Computed values

transition-state theory on ωB97M-V//r²SCAN+rVV10 predicts that dicarbonyl(methylcyclopentadienyl)(nitrosyl)molybdenum adsorbed on SiOCH, modeled as methylated amorphous SiO₂ with 2.8 Si-CH₃ and 1.4 OH per nm² (1.45 nm² cell, gas at 10 Pa) (remark: not checked against measurements; one patch of a glass that a learned potential made; the slab may have a lower form) has a log10 of the equilibrium fractional coverage by the intact molecule, ignoring reactions (250 °C) of -6.5.